DFT results

## Nb4Fe2NiPtSn4 [I-4]
r2SCAN+rVV10 results
volume: 18.1 Å³ per atom

## Sc₂FeCo₃ (101̄0) surface [#194], 4.2 Å film
DFT (r2SCAN) results
net magnetic moment: 1.06 μB per atom